Calculated properties

an AlBiS2(11-20) slab (R-3m) (film thickness 8.7 Å) was studied in r2SCAN meta-GGA, where its work function Φ equals 4.9 eV.
a Fe5Ir(100) slab (Cmmm) (film thickness 8.1 Å) was studied in HISS, where its work function Φ equals 4.8 eV.
The (110) surface of TaVWSi6 (Fmm2) (7.9 Å film) was studied in DFT-LDA, where its work function Φ equals 5.0 eV.
Within r2SCAN+SOC, the (11-20) surface of LuCuSi (P63/mmc) (8.1 Å film) is found to have a work function Φ of 3.9 eV.
Within DFT-LDA, a Sc2IrAl(110) slab (P4/mmm) (film thickness 11.6 Å) is found to have a work function Φ of 4.2 eV.
Within HSE06 hybrid DFT, an Y3Bi2S(11-20) slab (P-3m1) (film thickness 8.4 Å) (remark: doubtful) is found to have a work function Φ of 3.5 eV.
Within r2SCAN meta-GGA, a MgIn2(010) slab (Cm) (film thickness 6.7 Å) is found to have a work function Φ of 3.9 eV.
Within r2SCAN meta-GGA, an isolated sheet of MoReS3Se (P2/m) (1 layer thick) (remark: doubtful) is found to have a work function Φ of 4.8 eV.
Within r2SCAN+rVV10, a ScNi2P2(100) slab (I4/mmm) (film thickness 5.6 Å) is found to have a work function Φ of 4.4 eV.
Within SOGGA, a (110) slab of AgCu3 (thickness ≈ 8 Å, indexed as {100} in the underlying cubic cell, In substituted for the outermost Ag) is found to have a work function Φ of 4.5 eV.
Within HSE06 hybrid DFT, a Sc2ZrCo3(101) slab (P4/mmm) (film thickness 11.8 Å) is found to have a work function Φ of 3.5 eV.
The (110) surface of Zr5VRu4 (P4/mmm) (4.6 Å film) was studied in HISS (remark: not the ground state; doubtful), where its work function Φ equals 3.8 eV.
a Ti6CN3(001) slab (P2_1/m) (film thickness 8.3 Å) was studied in r2SCAN meta-GGA, where its work function Φ equals 3.5 eV.
Within DFT (PBEsol), the (100) surface of Zr2Ni2Au (P4/mbm) (10.4 Å film) is found to have a work function Φ of 3.7 eV.
Within r2SCAN meta-GGA, a HfV3In2C2(11-20) slab (P3m1) (film thickness 4.6 Å) is found to have a work function Φ of 3.9 eV.
Within r2SCAN meta-GGA, a MnFe3Ni(110) slab (I4mm) (film thickness 3.9 Å) (remark: doubtful) is found to have a work function Φ of 4.4 eV.
a CoPt(001) slab (P4/nmm) (film thickness 14.4 Å) was studied in HSE06 hybrid DFT, where its work function Φ equals 5.3 eV.
Within r2SCAN meta-GGA, a (100) slab of Cu5Zn2Al (~7 Å thick ({110} of the parent tetragonal lattice)) is found to have a work function Φ of 4.4 eV.
Within DFT (PBEsol), a Fe3Co2Pt(10-10) slab (P-3m1) (film thickness 3.5 Å) is found to have a work function Φ of 4.2 eV.
The (101) surface of Y5RuIr4 (P4/mmm) (13.3 Å film) was studied in r2SCAN meta-GGA, where its work function Φ equals 3.4 eV.
a NbMnCoGa(110) slab (F-43m) (film thickness 10.4 Å) was studied in DFT-LDA, where its work function Φ equals 4.5 eV.
A (001) slab of NiAu2Zn2 (~11 Å thick, indexed on the ordered crystal's axes, outermost Zn replaced by Cu) was studied in DFT (PBEsol), where its work function Φ equals 4.9 eV.
Within DFT-LDA, a CaPdNiP2(100) slab (I-4m2) (film thickness 6.0 Å) is found to have a work function Φ of 4.2 eV.
Within HSE06 hybrid DFT, a V5Ru6Zn(010) slab (Cmmm) (film thickness 12.6 Å) is found to have a work function Φ of 5.0 eV.
An isolated sheet of Zr2TiSe3Te3 (Cm) (2-layer stack) was studied in DFT-LDA, where its work function Φ equals 5.3 eV.
Within MS-PBEl, the (110) surface of Au4Ag3 (Immm) (11.7 Å film) is found to have a work function Φ of 4.8 eV.
Within r2SCAN+rVV10, the (100) surface of BaCrS2 (P4/nmm) (11.4 Å film) is found to have a work function Φ of 3.4 eV.
a FeCu2Al4(0001) slab (R-3m) (film thickness 13.2 Å) was studied in MS-B86bl, where its work function Φ equals 4.3 eV.
Within r2SCAN+rVV10, a Zr2Ta2MoC5(010) slab (Imm2) (film thickness 4.5 Å) is found to have a work function Φ of 3.1 eV.
Within DFT (PBEsol), the (100) surface of TiNb3C2N2 (I4/mmm) (4.4 Å film) is found to have a work function Φ of 3.2 eV.
Within r2SCAN+SOC, a RhPtPd2Ga2(110) slab (Pmc2_1) (film thickness 7.2 Å) is found to have a work function Φ of 4.7 eV.
Within r2SCAN+D3(BJ), a Ba2Y2Ge2O(100) slab (I4/mmm) (film thickness 11.6 Å) is found to have a work function Φ of 2.9 eV.